ScIr5Al4 (P4/mmm) by r²SCAN -> volume-normalised absorption cross-section of a small spherical particle in water over 400–700 nm 17 μm²/μm³, volume-normalised absorption cross-section of a small spherical particle in water over 700–1350 nm 7.7 μm²/μm³
tetragonal Hf2 Pd2 Sn1 (P4/mbm) by r²SCAN -> volume-normalised absorption cross-section of a small spherical particle in water over 400–700 nm 13 μm²/μm³, volume-normalised absorption cross-section of a small spherical particle in water over 700–1350 nm 3.6 μm²/μm³
A-site-ordered perovskite YCu3Mn4O12 (Im-3) by r2SCAN+U -> volume-normalised absorption cross-section of a small spherical particle in water over 400–700 nm 9.9 μm²/μm³, volume-normalised absorption cross-section of a small spherical particle in water over 700–1350 nm 4.2 μm²/μm³
Pt14AgSb (Cmmm) by r²SCAN -> volume-normalised absorption cross-section of a small spherical particle in water over 400–700 nm 15 μm²/μm³, volume-normalised absorption cross-section of a small spherical particle in water over 700–1350 nm 2.2 μm²/μm³
tetragonal As1 Si5 Y8 (I-4) by r²SCAN -> volume-normalised absorption cross-section of a small spherical particle in water over 400–700 nm 17 μm²/μm³, volume-normalised absorption cross-section of a small spherical particle in water over 700–1350 nm 5.2 μm²/μm³
hexagonal Ag1 Mg6 Sn1 (P-6m2) by r²SCAN -> volume-normalised absorption cross-section of a small spherical particle in water over 400–700 nm 8.4 μm²/μm³, volume-normalised absorption cross-section of a small spherical particle in water over 700–1350 nm 2.5 μm²/μm³
CaPdPt2Si2 (P-3m1) by r²SCAN -> volume-normalised absorption cross-section of a small spherical particle in water over 400–700 nm 26 μm²/μm³, volume-normalised absorption cross-section of a small spherical particle in water over 700–1350 nm 3.6 μm²/μm³
Ti3PtAl2N (Fd-3m) by r²SCAN -> volume-normalised absorption cross-section of a small spherical particle in water over 400–700 nm 17 μm²/μm³, volume-normalised absorption cross-section of a small spherical particle in water over 700–1350 nm 4.9 μm²/μm³